Simulation summary

- GaAl₃O₆ (space group Cm, monoclinic), V_Al× defect (site 2 of 3), 30-atom cell: r2SCAN+D3(BJ)-ATM net spin moment of the cell 3 μB, largest spin moment on one atom 0.737 μB
- GeP, 2D sheet: r2SCAN theoretical band gap 1.91 eV
- Sn₂ZnCdO₆ (space group R3, rhombohedral): HSE06@PBE theoretical widest gap near the Fermi level 2.951 eV, theoretical gap between filled and empty levels 2.951 eV
- CoMnBaAs₂ (space group I4̄m2, tetragonal), (100) surface plane, 8.0 Å film: PBE (remark: doubtful) mean distance to the nearest neighbour 2.533 Å, distance between the film's outermost nuclei 6.544 Å, shortest distance between two atoms 2.282 Å